Calculated properties

[r2SCAN+U] rhombohedral Ca1 Mn1 O6 Sr3(11-20) surface (R-3c), terminated by 2 Sr over 2 O: surface energy per unit area = 1.0 J/m2
[r²SCAN] triclinic copper tungstate(221) surface (P-1), terminated by half a plane of O over half a plane of O and CuO: surface energy per unit area = 0.4 J/m2
[r2SCAN+rVV10] orthorhombic Cd2 Se1 Te2 Zn1(100) surface (Cmc21), terminated by CdTe over ZnSe: surface energy per unit area = 0.4 J/m2
[r²SCAN] orthorhombic Co1 Dy1 Sn1(100) surface (Pnma), terminated by Dy over Co: surface energy per unit area = 1.4 J/m2
[r2SCAN+rVV10] BaAu2SnS4 (C2221), (011) surface, ending in AuS2 over 2 S: surface energy per unit area = 0.4 J/m2
[r²SCAN] cubic Al1 Mn2 Nb1(110) surface (Fm-3m), terminated by Al1 Mn2 Nb1 over Al1 Mn2 Nb1: surface energy per unit area = 1.8 J/m2
[r²SCAN] W5Si3-type Cr5Si3(101) surface, terminated by Cr over Si: surface energy per unit area = 1.9 J/m2
[r²SCAN] MnAl12 (Im-3), (310) surface, ending in Al over 2 Al: surface energy per unit area = 1.2 J/m2
[r2SCAN+rVV10] Tl2PbGeS4 (P21/c), (30-2) surface, ending in TlPbGeS3 over TlS: surface energy per unit area = 0.4 J/m2
[r²SCAN] orthorhombic Bi1 Ca2 O6 V1(130) surface (Cmc21), terminated by CaO over O: surface energy per unit area = 0.6 J/m2
[r²SCAN] rhombohedral Co1 Ni3(10-11) surface (R-3m), terminated by half a plane of Ni over Ni and Co: surface energy per unit area = 2.5 J/m2
[r²SCAN] tetragonal Ga1 Zr1(101) surface (I41/amd), terminated by Ga over Zr and Ga: surface energy per unit area = 2.2 J/m2
[r²SCAN] monoclinic ordered Zr0.5Ti0.5O2(11-1) surface (P2/c), terminated by 2 O over O: surface energy per unit area = 1.0 J/m2
[r²SCAN] Sc4Se3S2 (C2/m), (31-2) surface, ending in Sc4Se3S2 over Sc4Se3S2: surface energy per unit area = 0.5 J/m2
[r²SCAN] B82-Zr2Al(0001) surface, terminated by half a plane of Zr over ZrAl: surface energy per unit area = 2.0 J/m2
[r²SCAN] tetragonal Al8 Fe4 Zr1(110) surface (I4/mmm), terminated by half a plane of Fe over 2 Al: surface energy per unit area = 2.1 J/m2
[r²SCAN] La2NiGa12 (P4/nbm), (102) surface, ending in Ga over 2 Ga, Ga, 2 Ga, Ga, La2Ni and 2 Ga: surface energy per unit area = 1.1 J/m2
[r²SCAN] monoclinic Al1 Sr3 Zn3(010) surface (C2/m), terminated by Al1 Sr3 Zn3 over Al1 Sr3 Zn3: surface energy per unit area = 0.7 J/m2
[r²SCAN] rhombohedral B9 N1 Zn1(10-11) surface (R-3m), terminated by 3 B over B: surface energy per unit area = 2.4 J/m2
[r²SCAN] hexagonal Cu1 Sb3 Ti5(10-11) surface (P63/mcm), terminated by half a plane of Ti2Cu over Sb: surface energy per unit area = 1.6 J/m2
[r²SCAN] orthorhombic Al22 Mo5(100) surface (Fdd2), terminated by MoAl2 (out of MoAl5) over Al (out of MoAl2), Al (out of MoAl5), half a plane of Al, Al, Mo (out of MoAl), Al, Al (out of MoAl), half a plane of Al, MoAl4 (out of MoAl5), MoAl (out of MoAl2), 3 Al (out of MoAl5) and 2 Al: surface energy per unit area = 1.8 J/m2
[r²SCAN] C15 NpOs2(100) surface, terminated by half a plane of Np over 2 Os: surface energy per unit area = 2.3 J/m2
[r²SCAN] CaMn2As2 (P-3m1), (11-21) surface, ending in Mn over As: surface energy per unit area = 1.2 J/m2
[r2SCAN+rVV10] Mg5TeSe4 (I-4m2), (100) surface, ending in Mg5TeSe4 over Mg5TeSe4: surface energy per unit area = 0.6 J/m2
[r2SCAN+U] rhombohedral B2 Cr1 Ga1 O6(11-20) surface (R-3), terminated by O over 2 O: surface energy per unit area = 1.5 J/m2
[r2SCAN+rVV10] orthorhombic barium thiosilicate(001) surface (Pnma), terminated by Ba over 2 S, BaS2, Si, Si and BaS: surface energy per unit area = 0.4 J/m2
[r²SCAN] monoclinic Nb1 O4 Ti1(010) surface (Cm), terminated by O over 2 O: surface energy per unit area = 0.8 J/m2
[r²SCAN] orthorhombic Ag2 Ba1 S4 Ti1(001) surface (I222), terminated by Ag over 2 S: surface energy per unit area = 0.3 J/m2
[r²SCAN] Sm(SeO3)Cl (Pnma), (010) surface, ending in O over SmSeOCl: surface energy per unit area = 0.5 J/m2
[r²SCAN] Ba4Ti3O10 (Fmm2), (120) surface, ending in half a plane of O over BaO, Ti, half a plane of O, BaO, 2 O, Ti, half a plane of O and BaO: surface energy per unit area = 1.1 J/m2
[r2SCAN+rVV10] cubic ordered In0.25Al0.75Sb(100) surface (P-43m), terminated by half a plane of InAl over 2 Sb: surface energy per unit area = 0.9 J/m2
[r²SCAN] tetragonal Pt2 Si2 Sm1(101) surface (P4/nmm), terminated by half a plane of Sm over PtSi: surface energy per unit area = 1.5 J/m2